crystal; functional; remark; activation barrier from the adsorbed reactant [eV]
MoO(C6H6)(ads) → Mo(C6H6)(ads) + O(ads) on the Mo(110) surface; optB88-vdW//rev-vdW-DF2; "the same calculation in rev-vdW-DF2 missed its lab check; the saddle has no imaginary mode on a rigid slab; the barrier may be too low, as DFT didn't follow the whole path"; 0.83
the reaction Ru(C6H6)* → Ru* + C6H6* on Ru(10-15); rev-vdW-DF2; this method missed its lab check; 0.81